Calculated properties

Calculations on a neutral antimony vacancy in AlBiInSb (No. 160) (28-atom supercell) with PBE yield an average outward relaxation of the first-neighbor shell around the defect of -0.291 angstrom and a largest host-atom relaxation distance of 0.595 angstrom.

Calculations on the (010) surface of TiCoSi (Pnma) (7.3 Å film) with PBEsol yield a mean distance to the closest neighbouring atom of 2.312 angstrom, a film thickness t from the outermost nuclear positions of 5.911 angstrom and a minimum nearest-neighbour distance of 2.231 angstrom.

Calculations on GaAl4P5 (I-4) with PET-OMat-S (machine-learned potential) yield a formation energy per atom of -0.6 eV/atom.

With PBEsol, we obtain for CMoSTi (No. 187) a D(E) averaged from about 0.2 eV below to about 0.2 eV above E_F of 0.458 states/eV per atom.

Calculations on a neutral titanium vacancy in FeB-type SiTi (No. 62) (32-atom cell, Si-rich growth conditions) with r2SCAN yield a formation enthalpy of 1.9 eV.

Calculations on rock salt CHf (No. 225) with LDA yield a D(E) averaged from about 0.4 eV below to about 0.4 eV above E_F of 0.146 states/eV per atom.

Calculations on the InN3ScY (110) surface (No. 107) (9.4 Å thick film) with r2SCAN+rVV10 yield a specific surface energy of 1.2 J m⁻².

With WC, we obtain for the corundum-type In2S3 (10-11) surface (11.0 Å thick film) (remark: doubtful: it includes the strain energy of another functional's geometry) a specific surface energy of 0.5 J m⁻².

With PBEsol, we obtain for In substituting for Si in Ge3Si3N8 (R-3m) (1 in 6) a calculated largest E_g near the Fermi energy of 1.713 eV and a calculated energy separation between the highest filled and lowest empty states of 0.000 eV.

Calculations on the (010) surface of TaNbO5 (P21/m) (7.7 Å film) with r2SCAN (remark: doubtful: it includes the strain energy of another functional's geometry) yield a specific surface energy of 0.7 J m⁻².

When O2Pt (P-3m1) is measured, a = 3.1, c = 4.14 Å and the density is 10.2 g/cm³. With PBE+D3(BJ), we obtain for alpha-O2Pt (No. 164) a cell parameter a of 3.147 angstrom, a c lattice constant of 4.145 angstrom, a volumetric mass density of 10.61 g/cm³, a mean distance to the closest neighbouring atom of 2.045 angstrom and an average layer-to-layer distance of 4.145 angstrom.

Calculations on the (110) surface of B2 NiAl (Pm-3m) (6.1 Å film) with PBE (remark: doubtful: it includes the strain energy of another functional's geometry) yield a specific surface energy of 1.5 J m⁻².

Calculations on the ordered Mg0.5Cd0.5Se (11-20) surface (No. 156) (8.5 Å thick film) with PBEsol yield a specific surface energy of 0.4 J m⁻².

With WC, we obtain for the AlGaO3 (11-20) surface (No. 161) (7.3 Å thick film) an electron affinity (EA) of 4.8 eV.

Calculations on the (001) surface of CoCu2 (I4/mmm) (5.6 Å film) with PBE yield a mean distance to the closest neighbouring atom of 2.493 angstrom, a film thickness t from the outermost nuclear positions of 3.614 angstrom and a minimum nearest-neighbour distance of 2.493 angstrom.

With PBE, we obtain for the (100) surface of WGe2 (I4/mmm) (8.4 Å film) a specific surface energy of 1.9 J m⁻².

Calculations on the C40 Si2Ta (0001) surface (10.9 Å thick film) with PBEsol yield a D(E) averaged from about 0.2 eV below to about 0.2 eV above E_F of 0.711 states/eV per atom.

Calculations on the Fe2PdPt (110) surface (No. 47) (4.3 Å thick film) with revPBE yield a vacuum work function of 4.7 eV.

Calculations on M'-O4TaY with PBEsol yield an average bond length from Y to its 6 closest atoms of 2.307 angstrom.

With LAK, we obtain for a neutral magnesium-on-iron antisite defect in Fe2MgO4 (No. 141) (28 atoms per supercell, pure elements as reference) (remark: doubtful: it includes the strain energy of another functional's geometry) a formation enthalpy of -1.4 eV.

Calculations on a neutral niobium vacancy (site 1 of 3) in HfN6Nb3Ta2 (No. 6) (24 atoms per supercell, pure elements as reference) with SevenNet-0 (machine-learned potential) yield a formation enthalpy of 0.6 eV.

Calculations on the (0001) surface plane of hexagonal diamond (C) (slab thickness 8.3 Å, H-passivated) with PBEsol yield an ionization potential of 3.3 eV.

With PBE, we obtain for germanium incorporated on the antimony sublattice in famatinite-type Cu3SbSe4 (1-in-4 replacement) a D(E) averaged from about 0.4 eV below to about 0.4 eV above E_F of 0.417 states/eV per atom.

With PBE+D3(BJ), we obtain for a sheet of NbSe2 (P63/mmc) (2 layers) a mean distance to the closest neighbouring atom of 2.597 angstrom, a thickness excluding van der Waals radii of 9.712 angstrom and an average layer-to-layer distance of 6.338 angstrom.

With PBEsol, we obtain for Bi substituting for Nb in a sheet of NbSSe (8.33% Bi) (remark: doubtful) a vacuum work function of 5.9 eV.

Calculations on Ga2InPSb2 (No. 156) with PBE yield a D(E) averaged from about 0.4 eV below to about 0.4 eV above E_F of 0.110 states/eV per atom.

With rVV10, we obtain for ordered In0.75Ga0.25Se (No. 8) (at a (10-10) biaxial strain of +1%) a cell parameter a of 7.030 angstrom, a cell length b of 4.005 angstrom and a c lattice constant of 16.64 angstrom.

Calculations on K2O8RbTa (No. 82) with GW (G0W0@PBE) yield a calculated band-gap energy of 6.3 eV.

Calculations on HfZr (P-6m2) with PBEsol yield a V/N of 22 Å3/atom.

Calculations on Ga substituting for Ge (site 1 of 2) in HfTiGe2O8 (I-4m2) (1 in 4) with LDA yield a net μ_spin per cell of 0.942 Bohr magnetons and a largest atomic spin magnetic moment of 0.092 Bohr magnetons.

Calculations on indium incorporated on the lead sublattice in PbSi (No. 186) (1-in-18 replacement) with revTPSS (remark: doubtful: it includes the strain energy of another functional's geometry) yield a ΔE_sub of -0.4 eV.

With PBEsol, we obtain for tellurium incorporated on the phosphorus sublattice in BaPPt (No. 198) (25% Te doping) a D(E) averaged from about 0.4 eV below to about 0.4 eV above E_F of 0.431 states/eV per atom.